{"compound": "OsSi2P4", "space_group": "P21", "system": "(100) surface", "method": "r2SCAN meta-GGA", "remark": "may be polar", "surface energy γ [J/m2]": 1.37}
{"compound": "trigonal Sb1 Te3", "space_group": "P3̄m1", "system": "(011̄2) facet", "method": "r2SCAN+rVV10", "surface energy γ [J/m2]": 0.31}
{"compound": "TaRuSi", "space_group": "Pnma", "system": "(210) surface", "method": "r2SCAN meta-GGA", "surface energy γ [J/m2]": 2.43}
{"compound": "tetragonal Al1 Sc1", "space_group": "P4", "system": "neutral missing scandium atom, scandium-rich environment", "method": "r2SCAN meta-GGA", "defect formation enthalpy ΔHf [eV]": 0.75}
{"compound": "tetragonal Fe1 Ga1 N2", "space_group": "I4̄2d", "method": "r2SCAN meta-GGA", "maximum on-site magnetic moment [Bohr magnetons]": 3.38, "magnetic polarization J [T]": 0.00, "magnetic energy difference ΔE = E_other − EFM (lowest-energy other order) [meV per magnetic atom]": -552}
{"compound": "ScHf8TiN12", "space_group": "Cm", "method": "r2SCAN meta-GGA", "density ρ [g cm⁻³]": 10.88, "formation energy with respect to competing phases [meV/atom]": 37, "crystal binding energy relative to isolated atoms [eV per atom]": 7.22, "total density of states (TDOS) at EF [per eV per atom]": 0.21}
{"compound": "CsRbPdGe2", "space_group": "C2", "system": "(001) surface", "method": "r2SCAN+rVV10", "surface energy γ [J/m2]": 0.37}
{"compound": "hexagonal Ag1 B4 Bi2 Hf3", "space_group": "P6̄m2", "method": "DFT (PBEsol)", "atomic volume [Å³ per atom]": 15.8}
{"compound": "Li3Zn2Al7Sb4Te8", "space_group": "P1", "method": "r2SCAN+rVV10", "net magnetization [μB per atom]": 0.00}
{"compound": "cubic In1 Mg3 Te4", "space_group": "Pm3̄m", "method": "r2SCAN meta-GGA", "formation enthalpy [eV per atom]": -0.81}
{"compound": "Ti4Ir2N3", "space_group": "P-3m1", "method": "r2SCAN meta-GGA", "incompressibility [GPa]": 272}
{"compound": "tetragonal Al2 As4 Si1 Zn1", "space_group": "I4̄2m", "method": "HSE06 hybrid DFT", "net magnetization [μB per atom]": 0.00}
{"compound": "L12 Cu₃Al", "method": "r2SCAN meta-GGA", "modulus of rigidity (G) [GPa]": 45}
{"compound": "tetragonal Co4 Rh5 Zn1", "space_group": "P4/mmm", "system": "(0 0 1) facet, slab: large", "method": "r2SCAN meta-GGA", "r²SCAN adsorption energy of N [eV]": -0.23, "r²SCAN adsorption energy of O [eV]": 0.49, "r²SCAN adsorption energy difference ΔE_N* − ΔE_O* [eV]": -0.72}
{"compound": "TiPt5Ga", "space_group": "P4/mmm", "method": "r2SCAN meta-GGA", "formation enthalpy [eV per atom]": -0.80}
{"compound": "rhombohedral Ga1 In1 O3", "space_group": "R3c", "method": "HSE06 hybrid DFT", "computed bandgap energy [eV]": 3.43, "experimental value": "Ga1 In1 O3 (β-Ga2O3 type, C2/m): band gap = 3.3 eV (approximate)"}
{"compound": "hexagonal C2 Hf3 Pb1", "space_group": "P6₃/mmc", "method": "r2SCAN meta-GGA", "formation enthalpy [eV per atom]": -0.88}
{"compound": "monoclinic Cu8 P12 Ti7 W1", "space_group": "Pm", "system": "(1 0 0) facet", "method": "r2SCAN meta-GGA", "surface energy γ [J/m2]": 1.02}
{"compound": "triclinic K2 O4 Zr1", "space_group": "P1̄", "method": "HSE06 hybrid DFT", "computed lowest direct bandgap [eV]": 5.39}
{"compound": "tetragonal Si1 Ta1 Zr2", "space_group": "P4₂/n", "system": "(1 1 0) facet", "method": "r2SCAN meta-GGA", "surface energy γ [J/m2]": 1.82}
{"compound": "hexagonal Ce1 Cu1 Sb1", "space_group": "P6₃/mmc", "method": "r2SCAN meta-GGA", "maximum on-site magnetic moment [Bohr magnetons]": 1.09, "magnetic polarization J [T]": 0.16, "magnitude of the spin polarisation of the Fermi-level density of states [%]": 75, "magnetic energy difference ΔE = E_other − EFM (lowest-energy other order) [meV per magnetic atom]": 20}
{"compound": "trigonal I2 O15 Zn8", "space_group": "P3̄1m", "system": "(112̄4) facet", "method": "r2SCAN meta-GGA", "remark": "may be polar", "surface energy γ [J/m2]": 0.81}
{"compound": "monoclinic As1 Ge1 In1 Si1", "space_group": "Cc", "method": "r2SCAN meta-GGA", "atomic volume [Å³ per atom]": 24.5}
{"compound": "CoReN2", "space_group": "P-6m2", "method": "r2SCAN meta-GGA", "formation enthalpy [eV per atom]": -0.03}